Calculated properties

HSE06 on r²SCAN geometries run on InGaZnO₄ with an amorphous structure, In atom (bonded to 5 O; 3.48 Å from the defect) at interstitial H (charge -1; as H on metal; nearest metals Zn at 1.6 Å, Zn at 1.7 Å, Ga at 2.5 Å, Ga at 2.8 Å and In at 3.5 Å) (remark: such values missed their lab check, which had only other elements; a learned potential made the glass; usually not the lowest form at this charge; includes a lasting rearrangement of the glass) finished: quadrupole coupling constant C_Q of ¹¹⁵In = 339 MHz
r²SCAN run on a-InGaZnO (In:Ga:Zn = 2:1:1), In atom (with a share of the trapped electrons; neighbours O at 2.04, 2.15, 2.28 and 2.29 Å; nearest metal In at 2.78 Å; 2.05 Å from the defect) at an O vacancy holding one H (charge -1; as H on metal; the missing O was bonded to 3 In and 1 Zn; nearest metals In at 2.0 Å, In at 2.1 Å, Zn at 2.3 Å, In at 2.5 Å and Zn at 3.3 Å) (remark: such values missed their lab check, which had only other elements; a learned potential made the glass; it may ionize in a larger cell; metals trap two of the electrons, and in HSE06 such forms are almost never as stable as charge +1; includes a lasting rearrangement of the glass; the sign means little, as η is near 1) finished: quadrupole coupling constant C_Q of ¹¹⁵In = -298 MHz, quadrupolar asymmetry parameter ηQ = 0.98
r²SCAN run on indium zinc oxide (amorphous, 1 In per 3 Zn), In atom (bonded to 6 O; 3.89 Å from the defect) at an O vacancy (charge +2; the missing O was bonded to 1 In and 3 Zn; nearest metals Zn at 2.1 Å, In at 2.2 Å, Zn at 2.3 Å, Zn at 2.4 Å and In at 3.4 Å) (remark: such values missed their lab check, which had only other elements; a learned potential made the glass; includes a lasting rearrangement of the glass) finished: quadrupole coupling constant C_Q of ¹¹⁵In = -117 MHz, quadrupolar asymmetry parameter ηQ = 0.62
HSE06 on r²SCAN geometries run on a-InGaZnO (In:Ga:Zn = 5:1:3), In atom (bonded to 6 O at 2.09 to 2.23 Å), non-defective cell, melt-quench realization 3 (remark: such values missed their lab check, which had only other elements; a learned potential made the glass) finished: quadrupole coupling constant C_Q of ¹¹⁵In = 161 MHz
HSE06 on r²SCAN geometries run on amorphous In-Ga-Zn oxide (In:Ga:Zn = 2:3:1), In atom (bonded to 5 O at 2.08 to 2.22 Å), defect-free, quenched sample 1 (remark: such values missed their lab check, which had only other elements; a learned potential made the glass) finished: quadrupole coupling constant C_Q of ¹¹⁵In = 197 MHz
r²SCAN run on a-InGaZnO (In:Ga:Zn = 10:1:1), In atom (bonded to 6 O; 2.73 Å from the defect) at interstitial H (charge -1; as H on metal; nearest metals In at 1.8 Å, In at 2.7 Å, In at 2.7 Å, In at 3.1 Å and In at 3.1 Å) (remark: such values missed their lab check, which had only other elements; a learned potential made the glass; usually not the lowest form at this charge) finished: quadrupole coupling constant C_Q of ¹¹⁵In = 161 MHz, quadrupolar asymmetry parameter ηQ = 0.85
r²SCAN run on In₂O₃ with an amorphous structure, In atom (bonded to 5 O at 2.06 to 2.22 Å) (the lower in coupling of 2 such), non-defective cell, melt-quench realization 3 (remark: such values missed their lab check, which had only other elements; a learned potential made the glass) finished: quadrupole coupling constant C_Q of ¹¹⁵In = -211 MHz, quadrupolar asymmetry parameter ηQ = 0.26
r²SCAN run on a-InGaZnO (In:Ga:Zn = 4:1:1), In atom (bonded to 6 O; 3.77 Å from the defect) at an O vacancy holding one H (charge -1; as H on metal; the missing O was bonded to 2 In, 1 Ga and 1 Zn; nearest metals Zn at 1.8 Å, In at 1.8 Å, Zn at 2.5 Å, In at 2.7 Å and In at 3.5 Å) (remark: such values missed their lab check, which had only other elements; a learned potential made the glass; it may ionize in a larger cell; metals trap two of the electrons, and in HSE06 such forms are almost never as stable as charge +1) finished: quadrupole coupling constant C_Q of ¹¹⁵In = -167 MHz, quadrupolar asymmetry parameter ηQ = 0.56
LAK on r²SCAN geometries run on indium zinc oxide (amorphous, 1 In per 1 Zn), In atom (bonded to 5 O; 3.20 Å from the defect) at an O vacancy holding two H (charge +2; as one H on metal and a hydroxyl; the missing O was bonded to 4 In; nearest metals In at 2.0 Å, In at 2.1 Å, In at 2.4 Å, In at 2.6 Å and In at 3.5 Å) (remark: such values missed their lab check, which had only other elements; a learned potential made the glass) finished: quadrupole coupling constant C_Q of ¹¹⁵In = 91 MHz
LAK on r²SCAN geometries run on a-InGaZnO (In:Ga:Zn = 3:1:2), In atom (bonded to 5 O; 3.54 Å from the defect) at interstitial H (charge -1; as a hydroxyl; nearest metals Zn at 2.4 Å, Zn at 2.4 Å, Zn at 2.5 Å, In at 2.8 Å and In at 2.9 Å) (remark: such values missed their lab check, which had only other elements; a learned potential made the glass; metals trap two of the electrons, and in HSE06 such forms are almost never as stable as charge +1) finished: quadrupole coupling constant C_Q of ¹¹⁵In = 396 MHz
r²SCAN run on amorphous In-Ga-Zn oxide (In:Ga:Zn = 5:1:6), In atom (bonded to 5 O; 3.55 Å from the defect) at an O vacancy holding two H (charge 0; as two H on metals; the missing O was bonded to 1 In, 1 Ga and 1 Zn; nearest metals Zn at 1.9 Å, Ga at 1.9 Å, In at 2.3 Å, Zn at 3.4 Å and Zn at 3.5 Å) (remark: such values missed their lab check, which had only other elements; a learned potential made the glass) finished: quadrupole coupling constant C_Q of ¹¹⁵In = 130 MHz, quadrupolar asymmetry parameter ηQ = 0.86
r²SCAN run on indium gallium oxide (amorphous, 3 In per 1 Ga), In atom (bonded to 4 O; 2.60 Å from the defect) at interstitial H (charge -1; as a hydroxyl; nearest metals In at 2.6 Å, In at 2.8 Å, In at 2.8 Å, In at 2.9 Å and Ga at 3.0 Å) (remark: such values missed their lab check, which had only other elements; a learned potential made the glass; the structure isn't a minimum in HSE06; it may ionize in a larger cell; metals trap two of the electrons, and in HSE06 such forms are almost never as stable as charge +1; includes a lasting rearrangement of the glass) finished: quadrupole coupling constant C_Q of ¹¹⁵In = -259 MHz, quadrupolar asymmetry parameter ηQ = 0.05
r²SCAN run on a-InGaZnO (In:Ga:Zn = 2:1:2), In atom (bonded to 6 O at 2.12 to 2.24 Å), non-defective cell, melt-quench realization 3 (remark: such values missed their lab check, which had only other elements; a learned potential made the glass) finished: quadrupole coupling constant C_Q of ¹¹⁵In = -177 MHz, quadrupolar asymmetry parameter ηQ = 0.49
r²SCAN run on indium gallium oxide (amorphous, 2 In per 1 Ga), In atom (bonded to 5 O; to 6 O without the defect; 2.17 Å from the defect) at an O vacancy (charge 0; the missing O was bonded to 4 In; nearest metals In at 1.9 Å, In at 2.1 Å, In at 2.2 Å, In at 2.6 Å and In at 3.6 Å) (remark: such values missed their lab check, which had only other elements; a learned potential made the glass; it may ionize in a larger cell) finished: quadrupole coupling constant C_Q of ¹¹⁵In = 264 MHz, quadrupolar asymmetry parameter ηQ = 0.78
r²SCAN run on indium zinc oxide (amorphous, 1 In per 2 Zn), In atom (bonded to 5 O at 2.05 to 2.59 Å), non-defective cell, melt-quench realization 2 (remark: such values missed their lab check, which had only other elements; a learned potential made the glass) finished: quadrupole coupling constant C_Q of ¹¹⁵In = 280 MHz, quadrupolar asymmetry parameter ηQ = 0.75
HSE06 on r²SCAN geometries run on a-InGaZnO (In:Ga:Zn = 4:2:3), In atom (bonded to 5 O at 2.09 to 2.18 Å), non-defective cell, melt-quench realization 1 (remark: such values missed their lab check, which had only other elements; a learned potential made the glass) finished: quadrupole coupling constant C_Q of ¹¹⁵In = 213 MHz
LAK on r²SCAN geometries run on indium zinc oxide (amorphous, 5 In per 1 Zn), In atom (bonded to 6 O at 2.09 to 2.41 Å), non-defective cell, melt-quench realization 1 (remark: such values missed their lab check, which had only other elements; a learned potential made the glass; the sign means little, as η is near 1) finished: quadrupole coupling constant C_Q of ¹¹⁵In = -183 MHz
HSE06 on r²SCAN geometries run on amorphous In-Ga-Zn oxide (In:Ga:Zn = 3:1:1), In atom (bonded to 5 O; to 6 O without the defect; 2.50 Å from the defect) at an O vacancy holding one H (charge +1; as H on metal; the missing O was bonded to 3 In and 1 Ga; nearest metals Ga at 2.0 Å, In at 2.3 Å, In at 2.4 Å, In at 2.5 Å and In at 2.9 Å) (remark: such values missed their lab check, which had only other elements; a learned potential made the glass) finished: quadrupole coupling constant C_Q of ¹¹⁵In = -208 MHz